Computed values

- CdTe, Na_{Cd}–H_{i}, charge 0, atom: Te with 1 H at 1.66 Å and 3 Cd at 2.92 Å, 1.7 Å from the defect: HSE06 ΔSCF on r2SCAN geometries (remark: such values missed their lab check, which had only other elements) core-level Te 3d binding-energy shift (relative to the perfect crystal) 0.97 eV
- SiH3N(CH3)2 adsorbed on Si-terminated tetragonal WSi2(112) precovered with 4.0 N(CH3)2 per nm², 1.24 nm² cell: rev-vdW-DF2 (remark: this method missed its lab check on clean surfaces; it binds differently on the clean surface) change in adsorption energy from the clean surface (positive if weaker) 0.94 eV
- Si vacancy near the interface in a Hf0.5Zr0.5O2/SiO2/Si(001) stack, 7.2 Å into the Si from interface 1, the upper (001) face of Si against SiO2, at a site bonded to 4 Si: HSE06 hybrid DFT (remark: one site in one model; a nearby site is lower; a lower state of another sort isn't counted; this method missed its lab check) effective correlation energy U (charge +1) 0.36 eV
- m-ZrO2, C_{O}–Cl_{O}, in its lowest form at each charge: r2SCAN meta-GGA (remark: its two charges lie on unlike sites or axes; not checked against measurements) transition level above valence band (+3/-1) 2.12 eV, pressure coefficient of the transition level's height above the valence band (+3/-1) 27 meV/GPa, pressure coefficient of the transition level's depth below the conduction band (+3/-1) -26 meV/GPa
- (K, Ta) co-doped Ruddlesden-Popper Sr5Ti4O13 (2 K on Sr sites and 2 Ta on Ti sites per 2 formula units), lowest arrangement found, stress-free, space group C2: r2SCAN+rVV10 (remark: not checked against measurements) mean bond length of Sr 2.727 Å, shortest bond of Sr 2.554 Å, effective coordination number of Sr 10.7, largest displacement of Sr from its ideal site 0.12 Å, mean bond length of K 2.751 Å, shortest bond of K 2.549 Å
- GaAs, Pt_{i}, in its lowest form at each charge: DD-r2SCAN lowest principal value of the elastic dipole (positive if it expands the crystal) (charge +1, Fermi level at the valence band top) 7.7 eV, middle principal value of the elastic dipole (positive if it expands the crystal) (charge +1, Fermi level at the valence band top) 9.1 eV, highest principal value of the elastic dipole (positive if it expands the crystal) (charge +1, Fermi level at the valence band top) 12.4 eV
- In-Ga-O in the amorphous phase (In:Ga at. ratio 1:5), Ga atom (bonded to 4 O; to 5 O without the defect; 2.59 Å from the defect) at an O vacancy with one H 4.1 Å away (charge +1; as H on metal; the missing O was bonded to 3 Ga; the metals nearest to the vacant site are Ga at 2.2 Å, Ga at 2.6 Å, Ga at 2.9 Å, Ga at 3.1 Å and Ga at 3.1 Å): HSE06 on r2SCAN geometries (remark: such values missed their lab check; a learned potential made the glass) quadrupole coupling C_Q of ⁷¹Ga 19.0 MHz
- TiN/Al0.67Sc0.33N/TiN stack in short circuit ((0001)-oriented wurtzite film, Ti-terminated (111) electrodes), 8 cation planes thick, ordered alloy with zigzag chains of the rarer cation, rock-salt TiN strained to fit the film, single domain, with Ga in place of all the outermost cations at its top interface, polarized toward the top interface: r2SCAN+rVV10 (remark: not checked against measurements; the electrode is strained by up to 5.6%; an interface reacted) shift of the top interface's electron barrier from the stoichiometric interface's -1.17 eV
- hydroxylated (-111) facet of m-HfO2 bearing 2.3 terminal and 2.3 bridging OH groups plus 2.3 adsorbed H2O per nm², O atom (in C4H10AlO; bonded to C and Al, and to Hf of the surface) of the adsorbed product of the step O-H* + AlMe2(OiPr) → O-AlMe(OiPr)* + CH4, coverage 0.76 per nm²: r2SCAN ΔSCF on r2SCAN+rVV10 geometries (remark: not checked against measurements; the product may have lower forms) core-level O 1s binding-energy shift (relative to O bonded to C and Al in gaseous AlMe2(OiPr)) -0.26 eV, initial-state part of the O 1s shift (relative to O bonded to C and Al in gaseous AlMe2(OiPr)) 0.97 eV, final-state (screening) part of the O 1s shift (relative to O bonded to C and Al in gaseous AlMe2(OiPr)) -1.23 eV
- third transition state in the aqueous cleavage of the Y-O bond of Y(OH)2(H2O)-OSi(OH)3 (a cluster model of a silicate of Y) by HF2⁻, 3 further explicit waters, etchant at 1 mol/L, a path on which the metal first binds the new group; at this point: Y-O breaks: ωB97M-V/SMD//B3LYP-D4 Y-O Wiberg bond order (bond to the leaving group) 0.10, intrinsic atomic orbital charge on the central Y 1.46 e, intrinsic atomic orbital charge on the leaving O -1.06 e
- bare anatase TiO2(101) surface, reaction Ti(CF3COO)3* + CF3COOH(g) → Ti(CF3COO)4* + H* (on O) at a top Ti atom (originally bonded to 5 O), 1.55 nm² cell: ωB97M-V//r2SCAN+rVV10 (remark: not checked against measurements; a state may be metastable; the last uptake includes an O atom's return to its site) reaction energy of the ligand's uptake -1.57 eV
- VN [P-6m2], vacancy-mediated migration of platinum, on N's site, paired with a vacancy of N: PBEsol on r2SCAN geometries (remark: not checked against measurements; may not be converged with the cell's size) solute-vacancy binding energy (positive if they attract) 1.21 eV
- bare TiN(100), surface Ti atom (bonded to 5 N, and to O of the adsorbate; 0.2 Å above the adsorbate-free surface's top heavy atom) beside the adsorbed product of the step Ti(OiPr)4 → Ti(OiPr)3* + OiPr*, coverage 0.86 per nm²: RPBE ΔSCF on r2SCAN+rVV10 geometries (remark: its lab check passed, but had no case like this; not fully relaxed in its magnetic state; its calibration, in a metal, may not carry over; the product may have lower forms) core-level Ti 2p3/2 binding energy (from the Fermi level, calibrated to one measured line) 455.20 eV
- GaN, Cd_{Ga}–F_{N}, charge +1, atom: Cd with 3 N at 2.13 to 2.14 Å and 1 F at 2.39 Å, part of the defect: r2SCAN meta-GGA Bader charge of Cd (ground state) 1.00 e
- reaction of SiH3N(CH3)2 with Si2Cl6 to form CH3N(CH3)SiH2SiCl3 and SiHCl3 in the gas phase: PBE0-D3(BJ)//ωB97X-D3(BJ) (remark: not checked against measurements) activation enthalpy at 298 K (from separated reactants, singlet path) 181.5 kJ/mol
- decomposition of SiH3N(CH3)2* to N(CH3)2* + SiH3* on C54-structured TiSi2(111) with Si termination and a precoverage of 13.2 F/nm², 1.36 nm² cell: optB88-vdW//rev-vdW-DF2 (remark: the same calculation in rev-vdW-DF2 missed its lab check on clean surfaces' barriers; the layer has a lower arrangement that the search missed; the barrier may be too high, as the path starts above the reactants' lowest state; the surface itself rearranges; counts from the reactant's rearranged layer; the top may be too high, as its layer is in a higher form than the reactant's; the search may have missed a lower arrangement of the layer; may include a further rebuilding of the surface; the layer is metastable; any barrier to entering the layer is left out) energy of the transition state relative to the gas-phase reactant -0.06 eV
- perovskite SrZrO3 with 2 Bi for Sr and 1 Sr vacancy in 8 formula units, lowest arrangement found, stress-free, space group Pm, pseudocubic axes a ≤ b ≤ c: PBEsol on r2SCAN+rVV10 geometries (remark: not checked against measurements) mean Born effective charge of Zr along a 5.92 e, mean Born effective charge of Zr along b 5.83 e, mean Born effective charge of Zr along c 5.73 e, mean Born effective charge of O along a -2.92 e, mean Born effective charge of O along b -2.76 e, mean Born effective charge of O along c -2.81 e
- pristine (111) facet of Pd, ordered monolayer of the thiol C6H6S (R-SH → RS* + ½ H2, R = phenyl), 3.81 molecules per nm², 2 per cell: r2SCAN+rVV10 on rev-vdW-DF2 geometries (remark: this kind of calculation missed its lab check; r2SCAN+rVV10's magnetism here may be an artefact; such changes were mostly too negative) change in work function on coating -1.56 eV
- Ir [Fm-3m], solute Mn on the (111) surface, unreconstructed, with the B step (close-packed, with a triangular microfacet), on the vicinal (332) surface with terraces 12.5 Å wide, one Mn per 8.1 Å of step, with Mn in place of a top-layer Ir atom in the terrace's middle: r2SCAN+rVV10 on rescaled PBEsol geometries magnetic moment of Mn 3.9 μB
- Al2O3 on (110)-oriented In0.5Ga0.5As, added Si atom (bonded to 3 As at 2.31 to 2.34 Å; 1.4 Å into the In0.5Ga0.5As from the interface) at a Ga dangling bond (backed by three As) with Si in place of the Ga (charge +2; 1.4 Å into the In0.5Ga0.5As from the interface) in a stack: HSE06 hybrid DFT (remark: one small model of the interface; the alloy is an ordered stand-in) intrinsic-atomic-orbital (IAO) charge of Si (ground state) 0.42 e
- Ga-Zn-O in the amorphous phase (Ga:Zn at. ratio 5:1), Ga atom (bonded to 4 O; 3.92 Å from the defect) at interstitial H (charge -1; as a hydroxyl; nearest metals Ga at 2.2 Å, Zn at 2.5 Å, Ga at 2.5 Å, Ga at 2.7 Å and Ga at 3.1 Å): r2SCAN meta-GGA (remark: such values missed their lab check; a learned potential made the glass; metals trap two of the electrons; includes a lasting rearrangement of the glass) quadrupole coupling C_Q of ⁷¹Ga -16.7 MHz, field-gradient asymmetry η 0.84
- alpha-quartz SiO2, Al_{Si}–Sn_{Si}, net spin 0 μB at charge -1 and 1 μB at charge -2: HISS (remark: the same atoms are lower as another defect; the pair isn't bound at some charges; such barriers missed their lab check, and real ones can be far lower) classical capture barrier from the configuration-coordinate curves (electron capture at charge -1) 0.26 eV, Marcus capture barrier (electron capture at charge -1) 0.18 eV
- adsorbed SiH3SiHSiH3 on CoSi(100) (mixed Co/Si termination, CH2CHCH2 precoverage 3.4 nm⁻²), 1.17 nm² cell: rev-vdW-DF2 (remark: the layer rearranges into a higher form than its reference, and a lower one may exist) shortest bond from adsorbate Si to surface Co 2.23 Å, shortest bond from adsorbate Si to surface Si 2.54 Å, shortest bond from adsorbate H to surface Si 1.90 Å, shortest bond from adsorbate H to surface Co 1.51 Å, longest Si-H bond length within the adsorbate 1.84 Å, longest Si-Si bond length within the adsorbate 2.39 Å
- reactant complex of the gas-phase abstraction Ru(dmbd)(CO)3 + O → Ru(CH3C(CH2)C(CH2)CH2)(CO)3 + OH, triplet; dmbd: 2,3-dimethylbutadiene: ωB97M-V//ωB97X-D3(BJ) (remark: not checked against measurements) enthalpy at 298 K relative to the separated reactants -95.6 kJ/mol